Calculated properties

compound; symmetry; case; measured; method; CBM effective mass [m_0]
trigonal dibismuth triselenide (Bi2Se3); P31c; (10-10) in-plane biaxial strain of +1%; unstrained Bi2Se3 (trigonal, R-3m): electron mass 0.15 m_e (density-of-states); r²SCAN; 0.26